Computed values

Q: What does PBEsol give for AgInMo2O8 in I-4 (remark: doubtful: it includes the strain energy of another functional's geometry)?
A: The E_form is -1.62 eV atom⁻¹.